DFT results

compound, symmetry, system, functional, remark, ΔEf [eV/atom]
WMoN2, P-6m2, -, DFT (PBEsol), -, -0.52
MgSiS3, -, nanosheet, DFT (r2SCAN), doubtful: it includes the strain energy of another functional's geometry, -0.66